First-principles data

| Crystal | System | Method | Remark | E_vac − E_CBM [eV] |
|---|---|---|---|---|
| MgPbO2 | two-dimensional (2D) nanosheet | rSCAN | doubtful | 1.5 |